Simulation summary

Task: estimate the B3LYP-D4/C-PCM result for TS2 for Ti–O bond cleavage in Ti(OH)3-OTi(OH)3 (TiO2 cluster model) by aqueous HF2⁻ (3 further explicit waters, etchant at 1 mol/L, a path on which the metal first binds the new group; at this point: Ti-F forms).
Answer: Ti–O distance to the leaving group 1.869 Å, absolute value of the imaginary frequency 107 cm⁻¹, titanium–fluorine separation along the forming bond 2.783 Å and ∠(forming bond, bond to LG) 78 °